First-principles data

| crystal | space group | method | remark | result |
|---|---|---|---|---|
| Sn₃SSe₅ | P3m1, no. 156 | rev-vdW-DF2 | - | ρ 5.612 g/cm3; mean nearest-neighbor separation 2.714 Å; cell length a 3.834 Å; c 18.20 Å; ⟨d⟩ from the Sn site to its 6 NNs 2.720 Å |
| Ag2GaAlO4 | P-3m1 | SevenNet-l3i5 (machine-learned potential) | without LO-TO splitting | ω_max(Γ) 676 cm-1 |